Computed values

Formula; Space group; System; Method; Remark; Result
isolated neutral Nb–Ta diatomic system; -; lowest electronic state found, relative to the separated-atom limit; scalar-relativistic Hartree-Fock; "not checked against measurements; lacks spin-orbit coupling, which matters here"; "interaction energy at a separation of 1.8 Å 4.560 eV; interaction energy at a separation of 2 Å 1.924 eV"
α-cristobalite SiO2(101) with 4.9 single silanols per nm²; -; "band of the O-H stretch of hydrogen-bonded OH bonded to Si (the higher in wavenumber of 2 such; one mode per cell) at the reacting site after the step O-H* + Hf(OMe)4 → O-Hf(OMe)3* + MeOH, 1.6 nm² cell"; r²SCAN+rVV10; "such values missed their lab check in r2SCAN+rVV10; the product may have lower forms"; "vibrational frequency in the harmonic approximation 3368 cm-1; vibrational wavenumber in the harmonic approximation with hydrogen exchanged for deuterium 2461 cm-1"
gaseous ZnC12H24N2S4 in the saturated vapor over solid Zn2(C6H12NS2)4 (C6H12NS2 has SMILES CCN(C(=S)[S-])C(C)C); -; molecular crystal, sp. gr. P21/c, Z(primitive) = 2; rev-vdW-DF2; "this method missed its lab check on differences between like compounds; melting and decomposition are ignored; this method overstates metal-organics' vapor pressures, on average over tenfold; this functional's sublimation energies depend on the pseudopotentials"; yi at T_sat(1 Torr) 1
gaseous dmbd; -; name: 2,3-dimethyl-1,3-butadiene; ωB97M-V//ωB97X-D3(BJ); -; "C 2p component of the MO emptied upon vertical ionization 96 %; RMS radius of the orbital vacated by vertical ionization 2.0 Å"
the gas-phase reaction HiPr-amd → CH3CH(CH3)NHC(CH3)NH + CH3CHCH2; -; HiPr-amd: N,N'-diisopropylacetamidine; CCSD(T)//PBE0-D3(BJ); not checked against measurements; heat of reaction, ΔH, at 298 K 72.4 kJ mol⁻¹
β-Si₃N₄; P6₃/m; germanium-on-silicon substitution next to the hydrogen interstitial, charge +1, C1 symmetry, local vibrational mode: the 4th highest of 4, mostly of atoms other than the defect's H, in a phonon gap; DFT (r2SCAN); its lab check passed, but had no case like this; "vibrational frequency in the harmonic approximation 780 cm-1; harmonic frequency with the defect's H replaced by D 766 cm-1; harmonic wavenumber after ¹⁴N → ¹⁵N isotope substitution at an N site 1.07 Å from the defect H atom 763 cm-1"
SnCl₄ bound to hydroxylated α-Al₂O₃(0001), areal density of bridging OH 15.3/nm²; -; molecularly adsorbed at 0.73 per nm²; RPBE-D3//r²SCAN+rVV10; "not checked against measurements; a bond of the surface opens"; adsorbate binding energy Eb (more negative = stronger binding) -0.94 eV
Ti at the bcc Mo Σ13 (510)[001] symmetric tilt boundary; -; 0.76 nm² per solute atom; DFT (r2SCAN); not checked against measurements; ΔE_seg,FS from substitutional bulk Mo, minimum-energy site on either fracture surface, negative if bound -0.22 eV
W; Im3̄m; hop of a single Pd impurity into an adjacent W vacancy, d = 2.74 Å, Δ(x, y, z) = (0.5, 0.5, 0.5) in fractional coordinates; r²SCAN + a wind-force scattering model; "this method missed its lab check; its sign is often wrong in transition metals"; electron-wind parameter K = ρZ_wind for I ∥ jump vector, counted negative when the wind drives the atom along the electron flow -258 μΩ cm
Si(111), with one H on each top Si atom; -; etch step (*Si)SiHF2 + HCl(g) → *SiH + SiHClF2(g) (HCl breaking the last Si-Si back bond), 1.15 nm² cell; HSE06-D3(BJ)//r²SCAN+rVV10; not checked against measurements; "adsorption energy ΔE_ads of the unreacted species (more negative = more strongly bound) -0.23 eV; ΔE (separated reactants → separated products) -0.67 eV; adsorbed product complex energy with respect to the isolated reactants -0.91 eV; energy required to desorb the volatile reaction product 0.25 eV"
loss of H⁺ from the neutral complex [Sn(OH)₂(H₂O)] to give [Sn(OH)₃]⁻ in water; -; -; r²SCAN-D4/SMD//B3LYP-D4 with 12 explicit outer waters; "the same calculation in ωB97M-V/SMD missed its lab check; the method's mean absolute error on like measurements is 2.6 log units"; pKa value at 25 °C 4.9
InGaZnO₄ in the amorphous phase; -; "Zn atom (bonded to 4 O; 3.53 Å from the defect) at interstitial H (charge -1; as H on metal; nearest metals Zn at 1.6 Å, Ga at 1.7 Å, Zn at 3.0 Å, Zn at 3.2 Å and Ga at 3.3 Å)"; DFT (r2SCAN); "such values missed their lab check; a learned potential made the glass; usually not the lowest form at this charge"; "⁶⁷Zn quadrupole coupling C_Q (eQV_zz/h) 34.5 MHz; ηQ 0.35"